Calculated properties

A surface Si atom (bonded to 3 Si, and to Cl of the adsorbate; 1.7 Å below the adsorbate-free surface's top heavy atom) beside reacted SiH2Cl2 (split into ClH4NSi (with NH2 from the slab, with no bond to the surface) and Cl (on Si)) on Si(100)-(2×1):H,NH2 with one of each on every dimer and all NH2 along the same edge of the row (areal coverage of 0.85 per square nanometer) was studied in r²SCAN+rVV10 (remark: other products may be lower), where its length of the shortest silicon–silicon bond equals 2.35 Å, its maximum bond distance r_max(Si–Si) equals 2.41 Å and its Si–Cl bond length to the adsorbate equals 2.11 Å.